DFT results

compound & symmetry & case & theory & remark & result \\
\hline
cubic ReO3 & Pm-3m & N substituting for O, 8.33% N & r2SCAN meta-GGA & - & density of states within about 0.4 eV of the Fermi level 0.192 states/eV per atom \\
2H-barium nickelate & - & Si$_\text{O}$, 1-in-18 replacement & r2SCAN meta-GGA & doubtful & substitution energy 1.20 eV \\
Ta$_3$Ag$_2$ & - & (110) slab, about 7 Å thick & DFT (PBEsol) & - & density of states within about 0.2 eV of the Fermi level 0.705 states/eV per atom \\
Ga$_4$Al$_2$P$_3$Sb$_3$ & P3m1, No. 156 & indium atom occupying a gallium lattice site (site 4 of 4), 1 in 12 & DFT-LDA & doubtful: it includes the strain energy of another functional's geometry & substitution energy 0.02 eV \\
IrRhNi$_2$ & I$\bar{4}$m2, No. 119 & - & BEEF-vdW & - & density of states within about 0.4 eV of the Fermi level 1.383 states/eV per atom \\
LaRuIn & P31m, No. 157 & - & r2SCAN meta-GGA & - & lattice constant a 7.496 Å; lattice constant c 4.242 Å \\
Mo$_2$RuTe$_4$ & P$\bar{1}$, No. 2 & (100) face, 13.8 Å film & r2SCAN meta-GGA & - & mean distance to the nearest neighbour 2.668 Å; distance between the film's outermost nuclei 12.51 Å; shortest distance between two atoms 2.615 Å \\
Ge$_3$Si$_3$C$_8$ & R3m, No. 160 & arsenic atom occupying a germanium lattice site (site 2 of 3), 16.7% As & r2SCAN meta-GGA & - & lattice constant a 3.088 Å; lattice constant c 53.23 Å; mean distance from the doped site to its 4 nearest neighbours 1.971 Å; change in volume per atom 0.197 % \\
Sr$_2$Pd$_3$AuGa$_4$ & P$\bar{4}$m2, No. 115 & lithium atom occupying a gallium lattice site (site 1 of 3), 1 in 16 & HSE06 hybrid DFT & doubtful: it includes the strain energy of another functional's geometry & substitution energy 0.28 eV \\
Y$_2$Ir$_3$Zn & R$\bar{3}$m, No. 166 & neutral iridium monovacancy, 24-atom cell & r2SCAN meta-GGA & - & density of states within about 0.4 eV of the Fermi level 0.622 states/eV per atom \\
TiMoAlC & P6$_3$mc, No. 186 & - & vdW-DF3-opt2 & - & density of states within about 0.4 eV of the Fermi level 0.432 states/eV per atom \\
In$_2$Ga$_3$As$_4$Sb & I$\bar{4}$m2, No. 119 & (100) face, 6.3 Å film & DFT (PBEsol) & doubtful & work function 4.59 eV \\
Ba$_2$OsH$_6$ & Fm$\bar{3}$m, No. 225 & neutral hydrogen monovacancy, 36-atom cell & r2SCANh & - & calculated widest gap near the Fermi level 1.744 eV; calculated gap between filled and empty levels 1.744 eV; net spin moment of the cell 1 μB; largest spin moment on one atom 0.272 μB \\
Si4C & I41/amd & - & MACE-MPA-0 (machine-learned potential) & doubtful: it relaxed to a cell whose proportions differ from the given one's by over 8% & volume 15.4 Å³/atom \\
cubic Mn$_7$CdO$_{12}$ & - & neutral cadmium-on-manganese antisite (6-fold site), 40-atom cell & r2SCAN meta-GGA & - & density of states within about 0.4 eV of the Fermi level 0.115 states/eV per atom; spin polarisation near the Fermi level 99.97 %; net spin moment of the cell 49 μB; largest spin moment on one atom 3.478 μB \\
Y$_3$SbO$_7$ & Cmcm, No. 63 & tin atom occupying an antimony lattice site, 1 in 4 & r2SCAN+rVV10 & - & calculated widest gap near the Fermi level 4.050 eV; calculated gap between filled and empty levels 0.000 eV \\
Cs$_2$Mg$_2$Zn$_6$As$_3$P$_3$ & C2, No. 5 & - & HSE06 hybrid DFT & - & mean electron mass 0.24 m_e \\
LaZrNi$_8$B$_2$ & P6/mmm, No. 191 & - & v2-sregTM & - & density of states within about 0.4 eV of the Fermi level 0.610 states/eV per atom \\
Li$_6$Ac$_2$AsP$_3$ & Cm, No. 8 & - & r2SCAN meta-GGA & - & transverse speed of sound in a polycrystal 2.964 km/s; elastic Debye temperature 362.0 K \\
Y$_2$Cu$_3$Si & Pmm2, No. 25 & indium atom occupying a silicon lattice site, 1 in 4 & optB86b-vdW & doubtful: it includes the strain energy of another functional's geometry & substitution energy 0.87 eV \\
ZrInSeS & R3m, No. 160 & (11$\bar{2}$0) face, 7.2 Å film & optB86b-vdW & doubtful: it includes the strain energy of another functional's geometry & surface energy 0.75 J/m2 \\
Ga$_3$Al$_2$PAs$_4$ & P1, No. 1 & germanium atom occupying an arsenic lattice site (site 4 of 4), 1 in 12 & r2SCAN meta-GGA & - & substitution energy 1.59 eV \\
NiAsS & Pca21 & (100) surface, 8.4 Å film & r2SCAN meta-GGA & - & surface energy 0.47 J/m2 \\
Au$_3$Ag$_2$Zn$_2$ & C2/m, No. 12 & - & r2SCAN meta-GGA & - & calculated band gap 0.00 eV \\